PBEsol run on ordered LaIn0.5Ga0.5 [P4/mmm] finished: bulk modulus B = 56 GPa